Simulation summary

When Co2AuCu2In [P3m1] is calculated with DFT (LDA), the density of states within about 0.2 eV of the Fermi energy is 1.132 states/eV per atom, the spin polarisation near the Fermi level is -61.54 % and the maximum site-projected spin moment is 1.052 Bohr magnetons.
When Ti2Mo2C3N [R-3m] (on the lattice of Ti2Cr2C3N) is calculated with WC, the density of states within about 0.2 eV of the Fermi energy is 0.294 states/eV per atom.
When Cs2RbAuF6 [Fm-3m, no. 225] is calculated with DFT-r2SCAN (remark: doubtful: a missing or small moment may come from starting with too little spin, or none), the density of states within about 0.2 eV of the Fermi energy is 1.016 states/eV per atom.
We ran DFT-r2SCAN on TiRh2Al [Fm-3m] and found that its density of states within about 0.2 eV of the Fermi energy is 0.758 states/eV per atom, its average v_F is 2.788 10⁵ m/s, its elastic tensor component C11 is 195.6 GPa, its elastic tensor component C12 is 222.0 GPa and its elastic tensor component C44 is 101.7 GPa.
When Ta6Mo [I4/mmm, no. 139] is calculated with LDA (VWN), the density of states within about 0.2 eV of the Fermi energy is 1.209 states/eV per atom.
When Ni3Ga [Fm-3m, no. 225] is calculated with DFT-r2SCAN (remark: doubtful), the density of states within about 0.2 eV of the Fermi energy is 0.742 states/eV per atom.
When NiAs-type beryllium telluride (external pressure of 5 GPa) is calculated with DFT-r2SCAN, the density of states within about 0.2 eV of the Fermi energy is 0.144 states/eV per atom.
We ran MS2 on hcp Cu [P63/mmc] and found that its density of states within about 0.2 eV of the Fermi energy is 0.322 states/eV per atom and its average v_F is 9.980 10⁵ m/s.
When A15 V3Ni is calculated with DFT-r2SCAN, the density of states within about 0.2 eV of the Fermi energy is 1.373 states/eV per atom.
We ran DFT (LDA) on Ti (titanium) [Im-3m, no. 229] and found that its density of states within about 0.2 eV of the Fermi energy is 2.020 states/eV per atom and its average v_F is 3.230 10⁵ m/s.
We ran r2SCAN+rVV10 on Sc2STe2 [R-3m, no. 166] (-1.6% equibiaxial strain in (0001)) and found that its density of states within about 0.2 eV of the Fermi energy is 0.101 states/eV per atom, its energy difference ΔE with respect to the unstrained lattice is 4.811 meV/atom and its average of the two in-plane principal stresses (tension taken as positive) is -1.709 GPa.
When W2CrMn3 [R-3m, no. 166] is calculated with DFT (LDA), the density of states within about 0.2 eV of the Fermi energy is 1.419 states/eV per atom and the maximum site-projected spin moment is 0.000 Bohr magnetons.
We ran r2SCAN-L on CaF2-type iron disilicide and found that its density of states within about 0.2 eV of the Fermi energy is 0.886 states/eV per atom and its average v_F is 4.049 10⁵ m/s.
We ran rev-vdW-DF2 on TiCr5In2 [P-4m2, no. 115] and found that its density of states within about 0.2 eV of the Fermi energy is 0.861 states/eV per atom.
We ran TM on TaPt6Pb [P4/mmm] and found that its density of states within about 0.2 eV of the Fermi energy is 0.530 states/eV per atom.
We ran DFT (LDA) on CsCuF4 [P4/mmm, no. 123] and found that its density of states within about 0.2 eV of the Fermi energy is 0.238 states/eV per atom.
When Nb3C2 [Cmcm] is calculated with DFT (LDA), the density of states within about 0.2 eV of the Fermi energy is 0.400 states/eV per atom.
We ran DFT-r2SCAN on W3Si2 [P4/mbm, no. 127] (-2% equibiaxial strain in (001)) and found that its density of states within about 0.2 eV of the Fermi energy is 0.468 states/eV per atom and its average of the two in-plane principal stresses (tension taken as positive) is -7.218 GPa.
When Zr2VFe3 [R-3m, no. 166] (magnetic configuration: parallel) is calculated with DFT-PBEsol, the density of states within about 0.2 eV of the Fermi energy is 0.991 states/eV per atom, the spin polarisation near the Fermi level is -24.53 % and the maximum site-projected spin moment is 0.842 Bohr magnetons.
We ran DFT-PBEsol on Zr2Co2Ag [P4/mbm, no. 127] and found that its density of states within about 0.2 eV of the Fermi energy is 0.943 states/eV per atom, its G_H is 53.32 GPa, its Hill-averaged Young's modulus is 143.4 GPa, its elastic tensor component C11 is 217.7 GPa, its elastic tensor component C12 is 117.6 GPa and its elastic tensor component C13 is 131.7 GPa.
We ran DFT-PBEsol on TaMnIrNi [Pmmm, no. 47] and found that its density of states within about 0.2 eV of the Fermi energy is 0.863 states/eV per atom, its average v_F is 3.204 10⁵ m/s, its spin polarisation near the Fermi level is 6.50 %, its maximum site-projected spin moment is 1.961 Bohr magnetons, its orbital moment of the most magnetic element is 0.019 Bohr magnetons and its G_H is 129.4 GPa.
When Zr4MnPd3 [P4/mmm, no. 123] is calculated with DFT-r2SCAN, the density of states within about 0.2 eV of the Fermi energy is 0.874 states/eV per atom.
We ran rVV10 on Zr2S3Se [Fmm2, no. 42] (external pressure of 4 GPa) and found that its density of states within about 0.2 eV of the Fermi energy is 0.452 states/eV per atom.
When B4N2PBi [Cm, no. 8] is calculated with DFT-PBEsol, the density of states within about 0.2 eV of the Fermi energy is 0.262 states/eV per atom.
We ran DFT (LDA) on CdSn4Te5 [I4/mmm, no. 139] and found that its density of states within about 0.2 eV of the Fermi energy is 0.123 states/eV per atom.
We ran DFT (LDA) on TlInSe [C2/m, no. 12] and found that its density of states within about 0.2 eV of the Fermi energy is 0.231 states/eV per atom.
We ran DFT-r2SCAN on Pd2AgCu2In [P-6m2, no. 187] and found that its density of states within about 0.2 eV of the Fermi energy is 0.339 states/eV per atom.
When Ti2WCu6 [P6/mmm, no. 191] (external pressure of 4.5 GPa) is calculated with DFT-r2SCAN, the density of states within about 0.2 eV of the Fermi energy is 0.334 states/eV per atom.
When TiTa2NiSi4 [Pmm2, no. 25] (external pressure of 3 GPa) is calculated with DFT-PBEsol, the density of states within about 0.2 eV of the Fermi energy is 0.660 states/eV per atom.
We ran DFT-PBEsol on CoPt4 [I4/mmm, no. 139] (-1.6% equibiaxial strain in (001)) and found that its density of states within about 0.2 eV of the Fermi energy is 1.297 states/eV per atom, its spin polarisation near the Fermi level is -9.27 %, its maximum site-projected spin moment is 1.913 Bohr magnetons, its orbital moment of the most magnetic element is 0.064 Bohr magnetons and its average of the two in-plane principal stresses (tension taken as positive) is -6.463 GPa.
We ran rVV10 on Pb2NbTaO6 [P4/mmm, no. 123] (external pressure of 12 GPa) and found that its density of states within about 0.2 eV of the Fermi energy is 0.408 states/eV per atom.
We ran DFT-r2SCAN on AlTe (aluminum monotelluride) [Fm-3m, no. 225] and found that its density of states within about 0.2 eV of the Fermi energy is 0.433 states/eV per atom and its average v_F is 9.942 10⁵ m/s.